DFT results

| Compound | Space group | System | Functional | Total magnetization of the cell [μ_B] | Largest local spin magnetic moment μ_spin [μ_B] |
|---|---|---|---|---|---|
| Ca3Al2P4 | C2/c | Ge substituting for P (6-fold site), 1 in 16 | r²SCAN | 1 | 0.256 |